| Compound | Symmetry | Theory | ΔE_mix vs. Pbam Ca2SnS4 and Pbam Ca2SnSe4 [meV per atom] |
|---|---|---|---|
| SnCa2Se2S2 | Pbam | vdW-DF-cx | -24.05 |